formula & symmetry & case & method & result \\
\hline
L12 Pd$_3$Sn & - & - & AM05 & minimum optical phonon frequency ω$_{min}$ at the Γ point (imaginary modes negative) 115.1 cm^-1 \\
BrF$_4$I$_3$Rb$_4$ & No. 38 & +1.5% [001] uniaxial strain & r²SCAN & minimum optical phonon frequency ω$_{min}$ at the Γ point (imaginary modes negative) 23.91 cm^-1; ⟨ε$_∞$⟩ 2.801; long-wavelength index of refraction (isotropic average) 1.674 \\
NbRu4Mo & P-6m2 & - & GGA-PBEsol & minimum optical phonon frequency ω$_{min}$ at the Γ point (imaginary modes negative) 104.9 cm^-1; phonon-limited in-plane resistivity ρ$_{ab}$ at room temperature 21.48 μΩ·cm; phonon-limited electrical resistivity ρ$_c$ at room temperature 9.921 μΩ·cm; electron-phonon coupling strength λ 0.306; mean free path l$_e$ of conduction electrons at room temperature 10.09 nm \\
In2BiSbS6 & Pmn21 & - & PET-OMAD-S (machine-learned potential) & minimum optical phonon frequency ω$_{min}$ at the Γ point (imaginary modes negative) 24.19 cm^-1 \\
Ca$_2$CuO$_4$ & No. 139 & - & HSE06 & minimum optical phonon frequency ω$_{min}$ at the Γ point (imaginary modes negative) 137.8 cm^-1 \\
chalcopyrite AgGaS$_2$ & - & -0.75% [001] uniaxial strain & HSE06 & minimum optical phonon frequency ω$_{min}$ at the Γ point (imaginary modes negative) 40.09 cm^-1 \\
HfN$_4$Nb$_3$ & No. 25 & - & GGA-PBEsol & minimum optical phonon frequency ω$_{min}$ at the Γ point (imaginary modes negative) 148.2 cm^-1; electron-phonon coupling strength λ 0.407; mean free path l$_e$ of conduction electrons at room temperature 5.570 nm \\
In$_2$NiPd$_3$ & No. 164 & - & PET-OMat-S (machine-learned potential) & minimum optical phonon frequency ω$_{min}$ at the Γ point (imaginary modes negative) 50.44 cm^-1 \\
CaCuNP & No. 129 & - & GGA-PBEsol & minimum optical phonon frequency ω$_{min}$ at the Γ point (imaginary modes negative) 133.5 cm^-1; phonon-limited in-plane resistivity ρ$_{ab}$ at room temperature 9.249 μΩ·cm; phonon-limited electrical resistivity ρ$_c$ at room temperature 97.82 μΩ·cm; electron-phonon coupling strength λ 0.212; mean free path l$_e$ of conduction electrons at room temperature 15.07 nm \\
BiBr$_3$Cl$_3$Li$_2$Rb & No. 1 & (100) biaxial strain, ε = +0.5% & r²SCAN & minimum optical phonon frequency ω$_{min}$ at the Γ point (imaginary modes negative) 37.40 cm^-1; ⟨ε$_∞$⟩ 2.915; long-wavelength index of refraction (isotropic average) 1.707 \\
Cd$_2$Pb$_2$S$_3$Se & No. 166 & - & GGA-PBEsol & minimum optical phonon frequency ω$_{min}$ at the Γ point (imaginary modes negative) 44.66 cm^-1 \\
Ga$_2$Ni$_2$Si & No. 164 & - & HSE06 & minimum optical phonon frequency ω$_{min}$ at the Γ point (imaginary modes negative) 145.9 cm^-1 \\
Cu$_2$GeHgSe$_2$Te$_2$ & No. 42 & (010) biaxial strain, ε = -1.6% & GGA-PBEsol & minimum optical phonon frequency ω$_{min}$ at the Γ point (imaginary modes negative) 29.93 cm^-1 \\
C$_4$CdHgN$_4$SSe$_3$ & No. 1 & - & MACE-MPA-0 (machine-learned potential) & minimum optical phonon frequency ω$_{min}$ at the Γ point (imaginary modes negative) 31.22 cm^-1 \\
In3PBi2 & P3m1 & - & r²SCAN & minimum optical phonon frequency ω$_{min}$ at the Γ point (imaginary modes negative) 22.65 cm^-1 \\
In$_2$LuN$_4$Sc & No. 10 & - & r²SCAN & minimum optical phonon frequency ω$_{min}$ at the Γ point (imaginary modes negative) 98.93 cm^-1; mean phonon thermal conductivity κ$_{ph}$ at a temperature of 300 K 10.95 W m⁻¹ K⁻¹; average lattice thermal conductivity of the isotopically pure crystal at room temperature 10.96 W m⁻¹ K⁻¹ \\